Task: estimate the transition-state theory on optB88-vdW//r²SCAN+rVV10 result for the reaction O-H* + AsH3 → O-AsH2* + H2 on a-SiO$_2$ (4.1 OH/nm²) (in-plane cell area 1.45 nm², pressure of the gas 10 Pa) (remark: r2SCAN+rVV10 missed its lab check on sticking probabilities; one patch of a glass that a learned potential made; the slab has a lower form; with estimated vibrations).
Answer: Arrhenius activation energy of the reaction from the adsorbed state (250 °C) 2.46 eV, log10 of the rate constant of the reaction from the adsorbed state in s⁻¹ (250 °C) -11.7, log10 of the reverse rate constant in s⁻¹ (250 °C) -5.0 and log10 of the reaction probability per collision (250 °C) -22.7